Calculated properties

O-site vacancy in a low-density amorphous InGaZnO4 model (5.53 g/cm³) by HSE06 (relaxed in HSE06) (remark: a learned potential made the glass; not checked against measurements; the RPA puts such levels lower in energy; some of its traps are shallow in r2SCAN, and may ionise in a larger cell) → spread (1σ) of the +2/0 defect transition level over sites 0.27 eV, site-to-site standard deviation of the +2/0 thermodynamic transition level, allowing any energy-lowering hop in each charge state 0.28 eV, standard deviation over sites of the +2/0 transition level, both charges at one site 0.29 eV